Simulation summary

| Compound | Space group | Case | Method | Remark | Result |
|---|---|---|---|---|---|
| K3Mn2O8 | R-3m | neutral Mn vacancy, 26-atom cell, from the pure elements | r2SCAN meta-GGA | doubtful | formation energy 12.93 eV |
| La$_2$Pd$_6$B(0001) surface | R$\bar{3}$m, no. 166 | 20.5 Å film | HSEsol | doubtful: it includes the strain energy of another functional's geometry | surface energy 1.04 J/m² |